A Zn atom (neighbours O at 1.99, 1.99, 2.01 and 2.48 Å; H at 1.71 Å; nearest metal Ga at 2.82 Å; 1.71 Å from the defect) at interstitial H (charge -1; as H on metal; nearest metals Zn at 1.7 Å, Ga at 1.7 Å, Zn at 2.5 Å, Ga at 2.9 Å and Ga at 3.1 Å) in a-GaZnO (Ga:Zn = 5:1) was studied in r²SCAN ΔSCF (remark: not checked against measurements; a learned potential made the glass; usually not the lowest form at this charge; without the cell's charged background, about 0.2 eV higher per unit of positive charge), where its core-electron binding energy shift ΔCEBE of Zn 2p from the Zn mean in the defect-free film equals -0.21 eV.
Within r²SCAN+rVV10, rs-GaN with 16.7 cation% Zn and 16.7 cation% Ge (cell and ions relaxed to zero stress, single Ga32Zn8Ge8N48 SQS cell) is found to have a V per cation of 18.80 Å3.
The reaction Cd* + 2 F* + 2 H2(g) → Cd vacancy + CdH2(g) + 2 HF(g) at a top Cd atom (originally bonded to 7 F) on CdF2(111) (1.50 nm² cell) was studied in r²SCAN+rVV10 (remark: this method missed its lab check on which materials etch), where its net reaction energy per atom removed equals 5.25 eV.
The etch step (*O)3SiF + HF(g) + H2O(g) → (*O)2SiF2 + *OH + H2O(g) (HF breaking the Si-O back bond, with H2O as the proton's relay) on (101) α-cristobalite SiO2 bearing 4.9 NH2 groups per nm² (1.63 nm² slab model) was studied in HSE06-D3(BJ)//r²SCAN+rVV10 with a ωB97M-V cluster correction (remark: not checked against measurements; a proton is already shared or passed in the adsorbed state; other bonds change too; the surface is metastable, as it has a lower form), where its E(slab with both reactants co-adsorbed) − E(slab) − ΣE(isolated molecules) equals -1.10 eV.